DFT results

[rev-vdW-DF2//r2SCAN+rVV10] bare W(110), Mo(CO)6 adsorbed on a full inhibitor layer of ethanethiol (bound by EtSH → C2H5S* + ½ H2; 6.1 per nm²), 1.48 nm² cell (remark: not checked against measurements): molecular adsorption energy (negative if bound) = -0.26 eV
[optB88-vdW//r2SCAN+rVV10] clean Ru(0001) surface, HfCl4 adsorbed on a full inhibitor layer of 1,2,4-triazole (bound by triazole → C2H3N3*; 3.8 per nm²), less one molecule per cell,, cell footprint 1.57 nm² (remark: not checked against measurements): molecular adsorption energy (negative if bound) = -2.33 eV
[ωB97M-V//r2SCAN+rVV10] AlN(0001), with NH2 on three in four of the top Al atoms and NH3 on the rest, carrying the product of Mo(CO)6 → Mo(CO)5* + CO, H2 adsorbed, cell footprint 1.00 nm² (remark: not checked against measurements; the polar slab has an unscreened field): molecular adsorption energy (negative if bound) = -0.09 eV
[r2SCAN+rVV10] clean Pt(111) surface, (benzene)(1,3-cyclohexadiene)ruthenium adsorbed, cell footprint 1.07 nm² (remark: a lower, reacted state exists; its electronic state is in doubt): molecular adsorption energy (negative if bound) = -1.85 eV